{"compound": "rhombohedral VIr2N (vanadium iridium nitride)", "space_group": "R3m, no. 160", "method": "r²SCAN", "maximum local moment m_max [μ_B]": 0.34, "Js [T]": 0.00, "modulus of the electron spin polarization P(EF) [%]": 0.00, "ferromagnetic stabilization energy relative to the lowest competing magnetic order [meV per magnetic atom]": -32}